First-principles data

1. Cu2SiS3 in Cmc21, In substituting for Si, 1 in 6: hybrid DFT (HSE06) (remark: doubtful: it includes the strain energy of another functional's geometry) energy of substitution 1.17 eV
2. SrTa₄O₁₁ in P6₃22, no. 182, Mn replacing Ta (site 2 of 2), substitution level 1/8: DFT (PBEsol) energy of substitution 6.24 eV
3. Ga2S3 in I41md, Zn substituting for Ga, 1 in 16: PBEsol+D3 (remark: doubtful: it includes the strain energy of another functional's geometry) energy of substitution 1.39 eV
4. Sb₄Te₃ in R3̄m, no. 166, P replacing Te (3-fold site), substitution level 1/12: PET-OMAD-S (machine-learned potential) energy of substitution 0.60 eV
5. NbPd₂ in Immm, no. 71, Zn replacing Pd, substitution level 1/18: DFT (PBEsol) energy of substitution 0.32 eV
6. CdZn₄O₅ in I4̄m2, no. 119, Ga replacing Cd, substitution level 1/5: DFT (PBEsol) energy of substitution -1.81 eV
7. MgHf₂C in R3m, no. 160, Cl replacing C, substitution level 1/7: r2SCAN+SOC (remark: doubtful: it includes the strain energy of another functional's geometry) energy of substitution 1.79 eV
8. Sb₂AsS₂ in C2/m, no. 12, Ir replacing Sb (5-fold site), substitution level 1/12: MACE-MPA-0 (machine-learned potential) (remark: doubtful: it includes the strain energy of another functional's geometry) energy of substitution 0.79 eV
9. MgSc₂Ir in Fm3̄m, no. 225, Hf replacing Sc, substitution level 1/16: SG4 energy of substitution 0.15 eV
10. Ga₄Al₄Te₃Se₅ in P3m1, no. 156, P replacing Se (site 2 of 5), substitution level 1/20: r2SCAN+D4 (remark: doubtful: it includes the strain energy of another functional's geometry) energy of substitution 1.62 eV
11. Ca₂MnGaO₅ in Cm, no. 8, P replacing O (next to 1 Ga), substitution level 1/20: DFT-LDA (remark: doubtful: it includes the strain energy of another functional's geometry) energy of substitution 5.15 eV
12. Hf₃AlN in Cmcm, no. 63, F replacing N, substitution level 1/6: PET-MAD-S 1.6 (machine-learned potential) energy of substitution 0.68 eV
13. Mg₂IrAl₃ in R3̄m, no. 166, Mn replacing Ir, substitution level 1/8: MACE-MPA-0 (machine-learned potential) energy of substitution 1.65 eV
14. NiAg₂Al₅ in R3m, no. 160, Au replacing Ag (next to 6 Ag and 6 Al), substitution level 1/8: DFT (r2SCAN) energy of substitution -0.51 eV
15. Fe₇Co₂ in P3̄m1, no. 164, Au replacing Fe (next to 4 Co and 4 Fe), substitution level 1/28: DFT (r2SCAN) (remark: doubtful) energy of substitution 1.03 eV
16. ScRh₆Ga₅ in C2/m, no. 12, Zn replacing Ga (site 3 of 3), substitution level 1/15: PET-OMat-S (machine-learned potential) energy of substitution 0.03 eV